Computed values

Q: What does GGA-PBEsol give for ThIrP (thorium iridium phosphide) (space group P3m1)?
A: The formation energy is -1.27 eV atom⁻¹.

Task: estimate the r²SCAN result for Sc5S6 (space group C2/m).
Answer: formation energy -2.22 eV atom⁻¹

Q: What does r²SCAN give for ZnZr(BO₃)₂ (space group R3̄)?
A: The formation energy is -2.73 eV atom⁻¹.

Q: What does r²SCAN give for Sr2CaTeO6 (space group P21/c)?
A: The formation energy is -2.62 eV atom⁻¹.

Task: estimate the r²SCAN result for Ra2GeO4 (space group Pnma).
Answer: formation energy -2.62 eV atom⁻¹

Task: estimate the rev-vdW-DF2 result for ordered K₀.₅Na₀.₅H (space group I4₁/amd).
Answer: formation energy -0.24 eV atom⁻¹

Task: estimate the r2SCAN+rVV10 result for NaWO2N (space group P212121).
Answer: formation energy -1.76 eV atom⁻¹

Task: estimate the HSE result for defect chalcopyrite ZnGa₂S₄.
Answer: formation energy -0.87 eV atom⁻¹

Task: estimate the optB86b-vdW result for Bi₂In₂Te₃Se₂ (space group R3̄m).
Answer: formation energy -0.32 eV atom⁻¹

Q: What does r²SCAN give for Sr₃(AsO₄)₂ (space group R3̄m)?
A: The formation energy is -2.52 eV atom⁻¹.
In experiments on it, the formation enthalpy is -3317.1 kJ/mol, or -2.6446 eV/atom (298 K).

Q: What does r2SCAN+rVV10 give for bromargyrite (AgBr)?
A: The formation energy is -0.44 eV atom⁻¹.
In the lab, AgBr (Fm-3m) shows a formation enthalpy of -100.4 kJ/mol (298.15 K).

Task: estimate the r²SCAN result for MoBeB (molybdenum beryllium boride) (space group Pmmm).
Answer: formation energy -0.37 eV atom⁻¹